When CoInSn [F4̄3m] is calculated with RPA@r²SCAN, the formation enthalpy is 0.0 eV per atom.
We ran WC on Cd₃Se₅SnZn [R3m] (remark: doubtful: it includes the strain energy of another functional's geometry) and found that its formation enthalpy is -0.5 eV per atom.